First-principles data

Compound  Symmetry  System  Theory  Mean density of states in a window of roughly ±0.4 eV centred on EF [states/eV per atom]  E_strained − E_unstrained [meV per atom]  Uniaxial stress (tension positive) [GPa]
Hf2TiNi4Ge4  Immm  +1.6% uniaxial strain along [010], other dimensions held  r2SCAN+rVV10  0.412  2.923  4.112